Simulation summary

Formula, Symmetry, System, Functional, Remark, Result
monoclinic HfO₂, "P2₁/c, monoclinic", "Be at the Hf position, net spin moment: 1 μB for charge -1, 0 μB for charge -2", HSE06, "it has rearranged away from the named sites; one charge is never the lowest (negative U); such barriers missed their lab check, and real ones can be far lower", "classical thermal barrier for electron capture from the 1D configuration-coordinate model, starting charge state -1 1.41 eV"
β-Si₃N₄, -, "Nb at the Si position, net spin moment: 0 μB for charge +1, 1 μB for charge 0", DD-r²SCAN, "such barriers missed their lab check, and real ones can be far lower", "classical thermal barrier for hole capture from the 1D configuration-coordinate model, starting charge state 0 1.84 eV; nonradiative hole capture barrier in the Marcus approximation, charge state 0 before capture 1.69 eV"
4H-SiC, -, "vacant Si site, Si_h site, net magnetic moment 2 μB at q = 0 and 3 μB at q = -1, not the lowest-energy form but a metastable one at q = 0", DD-r²SCAN, "may be a broken-symmetry spin state; such barriers missed their lab check, and real ones can be far lower", "classical thermal barrier for hole capture from the 1D configuration-coordinate model, starting charge state -1 1.58 eV; nonradiative hole capture barrier in the Marcus approximation, charge state -1 before capture 1.50 eV"
wurtzite GaN, P63mc, "Nb on Ga's site, net spin 0 μB at charge +2 and 1 μB at charge +1", HSE06, "from an extrapolated curve; such barriers missed their lab check, and real ones can be far lower", "classical thermal barrier for electron capture from the 1D configuration-coordinate model, starting charge state +2 0.02 eV"
zinc-blende SiGe, "F4̄3m, cubic", "Cd at the Si position, chemically ordered alloy, total spin moment of 1 μ_B in the -1 charge state and 0 μ_B in the -2 charge state", HISS, "from an extrapolated curve; such barriers missed their lab check, and real ones can be far lower", "classical thermal barrier for electron capture from the 1D configuration-coordinate model, starting charge state -1 0.28 eV; classical thermal barrier for hole capture from the 1D configuration-coordinate model, starting charge state -2 0.74 eV"
monoclinic ZrO₂, "P2₁/c, monoclinic", "Li at the Zr position, net spin moment: 0 μB for charge -1, 1 μB for charge -2", HISS, "one charge is never the lowest (negative U); one vibration describes it poorly; the host also self-traps holes; such barriers missed their lab check, and real ones can be far lower", "classical thermal barrier for hole capture from the 1D configuration-coordinate model, starting charge state -2 0.67 eV"
InGaZnO4, P2/m, "Os on Ga's site, with its cations ordered, net spin 2 μB at charge +3 and 1 μB at charge +2", r2SCAN, "the carrier changes its orbital on the way; from an extrapolated curve; such barriers missed their lab check, and real ones can be far lower", "classical thermal barrier for electron capture from the 1D configuration-coordinate model, starting charge state +3 0.09 eV"
sapphire (Al₂O₃), -, "Ir interstitial defect, μ_tot(q = +3) = 0 μB, μ_tot(q = +2) = 1 μB, q = +3 in a metastable atomic configuration", HSE06, "the same atoms are lower as another defect; from an extrapolated curve; such barriers missed their lab check, and real ones can be far lower", "classical thermal barrier for electron capture from the 1D configuration-coordinate model, starting charge state +3 0.78 eV"
alpha-quartz SiO2, P3221, "interstitial N, net spin 1 μB at charge 0 and 0 μB at charge -1", HISS, "such barriers missed their lab check, and real ones can be far lower", "classical thermal barrier for electron capture from the 1D configuration-coordinate model, starting charge state 0 0.49 eV; electron capture barrier from Marcus theory (initial charge state 0) 0.10 eV; nonradiative hole capture barrier in the Marcus approximation, charge state -1 before capture 1.11 eV"
diamond cubic Si, Fd-3m, "In on Si's site next to a vacancy of Si, net spin 1 μB at charge 0 and 2 μB at charge -1", HSE06, "it has rearranged away from the named sites; the spin is unsure; such barriers missed their lab check, and real ones can be far lower", "classical thermal barrier for electron capture from the 1D configuration-coordinate model, starting charge state 0 1.61 eV; electron capture barrier from Marcus theory (initial charge state 0) 1.91 eV"
HfZrO₄, "Pc, monoclinic", "vacant O site, at an O site coordinated by 2 Hf and 2 Zr (mean distance 2.19 Å), magnetic moment 1 μB in charge state -1 and 0 μB in charge state -2", DD-r²SCAN, "such barriers missed their lab check, and real ones can be far lower", "classical thermal barrier for electron capture from the 1D configuration-coordinate model, starting charge state -1 0.00 eV; electron capture barrier from Marcus theory (initial charge state -1) 0.01 eV"
beta-Ga2O3, C2/m, "vacancy of Ga, on the Ga site with 4 O neighbours at a mean 1.84 Å, net spin 2 μB at charge -1 and 1 μB at charge -2, in a metastable form at charge -2", r2SCAN, "one charge is never the lowest (negative U); the carrier changes its orbital on the way; the host also self-traps holes; from an extrapolated curve; such barriers missed their lab check, and real ones can be far lower", "classical thermal barrier for hole capture from the 1D configuration-coordinate model, starting charge state -2 0.07 eV"